First-principles data

HSE06 run on Ti6Co7Al16 in Fm-3m, no. 225, Mo_Ti defect, 1/6 substitution finished: substitution energy E_sub = 0.00 eV
optB88-vdW run on Mg2Si in P-62m, no. 189, As_Si defect (site 2 of 2), 1/18 substitution (remark: doubtful: it includes the strain energy of another functional's geometry) finished: substitution energy E_sub = -1.34 eV
BLYP run on TaRuCoZn in F-43m, no. 216 (remark: doubtful: it includes the strain energy of another functional's geometry) finished: formation energy per atom = -0.28 eV/atom
r2SCAN+rVV10 run on Sr2Mn2SnO8 in C2/m, no. 12 (remark: doubtful: it includes the strain energy of another functional's geometry) finished: formation energy per atom = -2.46 eV/atom